Relaxed structures from a DFT study of C on Al's site next to Ga on Al's site in Al2O3 (R-3c)

They can include metastable forms, forms that only their symmetry keeps from distorting, and reference structures, such as a clean host or a free molecule. Many lattices were held, and may come from another functional. Learned potentials proposed many of the starting structures, and made any amorphous part.

A supercell with the defect (74 Al, 1 C, 1 Ga and 114 O atoms, net moment 1 μB), relaxed in HSE06:
190
Lattice="4.7596 10.9917 -4.3321 7.1393 -9.6178 -4.3321 -11.8989 -1.374 -4.3321" pbc="T T T"
Al 0.001 0.006 -11.059
Al 0.002 -2.749 -10.571
Al -2.382 1.382 -10.578
Al 2.385 1.373 -10.59
O -3.117 -5.388 -9.755
O -0.927 -4.129 -9.764
O -3.116 -2.86 -9.763
O 1.66 -2.861 -9.76
O -0.728 -1.255 -9.761
O 4.043 -1.253 -9.76
O -3.313 0.001 -9.756
O 1.463 0.007 -9.757
O -0.726 1.271 -9.754
O 4.04 1.264 -9.754
O -3.12 2.875 -9.757
O 6.231 0.006 -9.749
O 1.649 2.852 -9.749
O -0.92 4.121 -9.748
O -3.083 5.393 -9.735
Al -4.756 -5.492 -8.906
Al 0.003 -5.491 -8.909
Al -2.373 -1.384 -8.914
Al 2.376 -1.372 -8.912
Al 7.15 -1.369 -8.906
Al 0.001 2.743 -8.908
Al -4.765 2.753 -8.905
Al 4.755 2.752 -8.91
Al -2.348 6.88 -8.887
Al -4.765 -8.238 -8.417
Al -2.365 -4.122 -8.415
Al 2.369 -4.111 -8.413
Al -4.763 -0.001 -8.429
Al -0.003 -0.018 -8.411
Al 4.766 0.004 -8.43
Al 9.527 0.015 -8.386
Al -2.37 4.127 -8.422
Al 2.382 4.126 -8.435
Al -4.75 8.232 -8.388
O -3.839 -9.623 -7.592
O -1.65 -8.37 -7.588
O -6.427 -8.336 -7.58
O -4.035 -6.763 -7.58
O 0.738 -6.773 -7.582
O -6.225 -5.492 -7.58
O -1.47 -5.545 -7.638
O 3.304 -5.489 -7.575
O 0.728 -4.252 -7.61
O -4.028 -4.241 -7.579
O 5.496 -4.234 -7.583
O -6.413 -2.645 -7.577
O -1.668 -2.633 -7.619
O 3.157 -2.625 -7.636
O 7.876 -2.637 -7.597
O -3.857 -1.377 -7.584
O 0.938 -1.368 -7.603
O 5.696 -1.368 -7.59
O 10.441 -1.372 -7.574
O -6.419 -0.12 -7.583
O -1.682 -0.081 -7.63
O 3.125 -0.1 -7.59
O 7.871 -0.105 -7.586
O -4.041 1.492 -7.589
O 0.725 1.484 -7.572
O 5.491 1.5 -7.586
O 10.24 1.506 -7.566
O -6.221 2.746 -7.586
O -1.459 2.759 -7.588
O 3.3 2.754 -7.576
O 8.048 2.774 -7.579
O -4.032 4.017 -7.596
O 0.737 4.017 -7.579
O 5.474 4.043 -7.575
O -6.41 5.605 -7.574
O -1.625 5.614 -7.583
O 3.117 5.624 -7.571
O -3.813 6.868 -7.568
O 1.015 6.91 -7.564
O -6.407 8.132 -7.573
O -1.619 8.133 -7.582
O -4.024 9.724 -7.586
Al -2.389 1.38 -6.751
Al -7.149 -6.858 -6.742
Al -2.377 -6.877 -6.749
Al 2.382 -6.859 -6.736
Al -4.757 -2.76 -6.738
Al 9.515 -2.751 -6.729
Al 4.77 -2.744 -6.749
Al -7.144 1.367 -6.739
Al 2.382 1.37 -6.741
Al 7.14 1.385 -6.741
Al -4.753 5.494 -6.728
Al 0.017 5.504 -6.742
Al 4.721 5.472 -6.69
Al -2.367 9.613 -6.742
Al 0.002 -2.771 -6.577
Al 2.376 -9.602 -6.255
Al -4.75 -5.503 -6.255
Al -0.004 -5.507 -6.289
Al 4.76 -5.485 -6.254
Al -7.124 -1.378 -6.257
Al -2.401 -1.378 -6.304
Al 2.397 -1.391 -6.301
Al 7.139 -1.371 -6.259
Al -4.764 2.747 -6.257
Al 4.755 2.739 -6.256
Al -0.003 2.759 -6.262
Al -9.52 2.743 -6.245
Al 2.366 6.828 -6.212
Al -2.37 6.869 -6.248
Al 7.185 6.874 -6.209
O -0.811 -1.478 -5.555
O -0.772 -4.103 -5.546
O 1.546 -2.745 -5.542
O 4.021 -9.716 -5.395
O 1.648 -8.116 -5.412
O 6.393 -8.112 -5.395
O -0.927 -6.887 -5.424
O 3.828 -6.848 -5.403
O -3.106 -5.619 -5.412
O 1.634 -5.582 -5.39
O 6.412 -5.605 -5.414
O -5.466 -4.015 -5.405
O 4.039 -4.003 -5.412
O -8.044 -2.75 -5.403
O -3.278 -2.752 -5.395
O 6.226 -2.748 -5.42
O -10.255 -1.514 -5.424
O -5.473 -1.491 -5.413
O 4.052 -1.487 -5.426
O -7.868 0.098 -5.417
O -3.113 0.121 -5.423
O 1.701 0.088 -5.406
O 6.407 0.116 -5.421
O -10.445 1.363 -5.416
O -5.682 1.366 -5.42
O -0.959 1.422 -5.426
O 3.839 1.371 -5.411
O -7.86 2.623 -5.425
O -3.122 2.646 -5.416
O 1.639 2.616 -5.403
O 6.403 2.644 -5.417
O -5.485 4.229 -5.426
O -0.729 4.241 -5.416
O 4.022 4.221 -5.403
O -3.293 5.49 -5.423
O 1.456 5.471 -5.404
O 6.2 5.514 -5.428
O 3.998 6.731 -5.36
O -0.708 6.763 -5.425
O 6.453 8.334 -5.356
O 1.679 8.36 -5.428
O 3.833 9.66 -5.357
Ga -0.05 -0.102 -4.689
Al 4.736 -8.222 -4.553
Al -2.273 -4.132 -4.646
Al 2.334 -4.026 -4.642
Al -9.518 -0.009 -4.573
Al -4.749 0.001 -4.578
Al 4.759 -0.009 -4.58
Al -2.384 4.124 -4.575
Al 2.375 4.092 -4.554
Al 4.761 8.244 -4.548
Al 2.36 -6.831 -4.092
Al 4.756 -2.752 -4.103
Al -4.714 -2.749 -4.094
Al 2.37 1.344 -4.086
Al -7.135 1.37 -4.094
Al -2.381 1.378 -4.096
Al 0 5.487 -4.089
Al 4.747 5.494 -4.057
O -6.203 -0.007 -3.253
O 3.03 -5.326 -3.231
O 0.73 -3.919 -3.181
O 3.089 -2.864 -3.238
O -1.369 -2.802 -3.178
O 0.647 -1.554 -3.152
O -3.993 -1.266 -3.243
O -1.467 0.003 -3.204
O 3.285 -0.032 -3.242
O 0.743 1.189 -3.201
O -4.027 1.266 -3.242
O 3.101 2.839 -3.246
O -1.65 2.856 -3.245
O 0.918 4.102 -3.249
O 3.098 5.367 -3.237
C 0.002 -2.759 -2.951
Al 2.421 -1.4 -2.354
Al -2.381 -1.33 -2.351
Al -0.003 2.74 -2.403
Al -0.028 0.04 -1.879
